DFT results

intermetallic Ti$_{2}$NbCu$_{6}$Al$_{3}$ in No. 123, -0.5% biaxial strain in the (001) plane
functional: HSE
net moment: 0.20 μB/atom

niobium iron telluride (NbFe$_{3}$Te$_{4}$) in No. 215
functional: HSE
largest spin moment on one atom: 3.109 μB

C$_{13}$H$_{12}$N$_{2}$O$_{2}$ in No. 2
functional: rVV10
lowest optical phonon at the zone centre (negative if imaginary): 47.21 cm⁻¹

K4SnPb3Br12 in I4/m
functional: r²SCAN
hole mass (harmonic mean over directions): 0.237 m_e